DFT results

IrPtNi4Al6 (I4mm) / r2SCAN meta-GGA / volumetric mass density 8.638 g/cm³ / average nearest-neighbour interatomic distance 2.516 Å / a-axis length 4.109 Å / unit-cell edge length c 17.85 Å / average of the 8 shortest interatomic distances from the Pt site 2.573 Å
Er-Pt compound ErPt3 (Pm-3m, #221) / DFT (PBEsol) / mean carrier speed at the Fermi energy 1.991 10⁵ m/s / near-E_F spin polarization -57.35 % / arithmetic mean of the Voigt and Reuss shear moduli 84.38 GPa / Young's modulus (Voigt–Reuss–Hill average) 221.8 GPa / C11 283.8 GPa / C12 156.4 GPa
Zn2SiTe4 (I-42m, #121) / r2SCAN meta-GGA / arithmetic mean of the Voigt and Reuss shear moduli 20.34 GPa / Young's modulus (Voigt–Reuss–Hill average) 50.79 GPa / C11 53.29 GPa / C12 16.09 GPa / C13 28.79 GPa
CS2 (Cmce, #64) / r2SCAN+D3(BJ) / mean atomic volume 25.8 Å3/atom